Calculated properties

- LiScC2O6 (space group R-3, #148), neutral interstitial carbon, simulation box of 30 atoms: HSE06 calculated largest energy gap near the Fermi level 3.297 eV, calculated electronic gap between occupied and empty levels 3.297 eV